Simulation summary

Interstitial Pt in α-Al2O3 [R-3c] (charge -1, spin 1/2, about C1 symmetry, nucleus: Al with 4 O at 1.77 to 2.00 Å, 2.29 Å from the atom with the most spin) was studied in r2SCAN on HSE06 geometries (remark: this charge is never the stable one; the isotropic part lacks core polarization), where its isotropic ²⁷Al hyperfine coupling a equals 114 MHz and its axial ²⁷Al hyperfine coupling b (A∥ = a + 2b) equals 5.75 MHz.

Within PBEsol on HSE06 geometries, Ga on Al's site next to interstitial N in wurtzite AlN [P63mc] (charge +2, spin 1/2, about C1 symmetry, nucleus: Al with 4 N at 1.83 to 2.00 Å, 2.48 Å from the atom with the most spin) (remark: the isotropic part lacks core polarization) is found to have an isotropic ²⁷Al hyperfine coupling a of 30.9 MHz and an axial ²⁷Al hyperfine coupling b (A∥ = a + 2b) of 5.31 MHz.